mBEEF gives ZnMg2GeO4 (C2/m, monoclinic) an energy of formation of -1.9 eV per atom.
DFT-PBEsol predicts that Nb5MoSn2 (P-4m2) has an energy of formation of -0.2 eV per atom.